Q: What does TASK give for As$_{2}$Cd$_{2}$CsRb (P$\bar{3}$m1)?
A: The electron band mass is 0.06 mₑ.

Q: What does rVV10 give for SSe$_{7}$Si$_{4}$ (P3m1)?
A: The electron band mass is 0.40 mₑ.

Q: What does r2SCAN+rVV10 give for I$_{2}$PtTe (P2$_{1}$/m)?
A: The electron band mass is 0.41 mₑ.

Q: What does HLE17 give for Ba$_{3}$MgN$_{2}$O (P4/mmm)?
A: The electron band mass is 0.34 mₑ.